Simulation summary

| formula | space group | system | method | result |
|---|---|---|---|---|
| TiPb2AsO6 | Fm-3m | at 4 gigapascals | PBEsol | atomic volume 11.9 Å³/atom |
| InP (indium phosphide) | - | +2% axial strain in the [111] direction | Vashishta (force field) | min. optical phonon freq. at Γ (imag. as negative) 308.8 1/cm |
| CrMoC | I-4m2 | on the lattice of WMoC | PBE | DOS within ~0.2 eV of EF 0.855 states/eV per atom |
| Mo2FeKO8 | P-3m1 | - | PBE+U | highest spin magnetic moment among all atomic sites 4.350 μ_B |